When a (10-10)-oriented slab of Ti<sub>6</sub>CuTe<sub>2</sub> (approximately 12 Å thick, indexed in the ordered unit cell, with V on the outermost Ti sites) is calculated with PBEsol+DMFT, the maximum PM-phase persistent d-shell moment is 2.581 μB and the largest unscreened (instantaneous) d-shell local moment is 2.994 μB.
When a neutral N vacancy (site 3 of 4) in Ga3N2As (P3m1) (36-atom cell, from the pure elements) is calculated with r²SCAN+SOC (remark: doubtful: it includes the strain energy of another functional's geometry), the energy of formation is 3.06 eV.